[PBEsol + Landauer transport] interlayer of oxygen (2.8 atoms/nm²) sandwiched between two (0001) surfaces of C40-type VSi2, from bottom to top, no twist between close-packed directions (remark: the same calculation in r2SCAN missed its lab check on sharp joins of pure metals; an idealized interface; its magnetic state is unsure): areal resistance = 1.77 fΩ m², average reflection probability R = 43.7 %, Landauer–Büttiker conductance per unit area = 0.2467 ×10¹⁵ S/m²
[PBEsol + Landauer transport] antiphase boundary on (1 1 1) with displacement vector 1/2[1 -1 0] in L12 Al3Lu (remark: the same calculation in r2SCAN missed its lab check on pure metals' clean boundaries): areal resistance = 1.27 fΩ m², average reflection probability R = 42.4 %, Landauer–Büttiker conductance per unit area = 0.3331 ×10¹⁵ S/m²
[r²SCAN + Landauer transport] Σ75 (7-51)[11-2] symmetric tilt grain boundary in fcc Al (remark: this method missed its lab check): areal resistance = 0.365 fΩ m², average reflection probability R = 33.5 %, Landauer–Büttiker conductance per unit area = 0.9192 ×10¹⁵ S/m²
[LAK + Landauer transport] Ti-terminated rock-salt TiN(111) / bcc W(110) junction, stacking listed from the bottom, 9:10 coincidence supercell, up to 0.9% strain, close-packed rows aligned (remark: the same calculation in r2SCAN missed its lab check on sharp joins of pure metals; an idealized interface): areal resistance = 1.90 fΩ m², average electron backscattering probability at the interface for incidence from the lower TiN = 74.7 %, mean electron reflectivity seen from the upper W = 53.0 %, Landauer–Büttiker conductance per unit area = 0.3354 ×10¹⁵ S/m²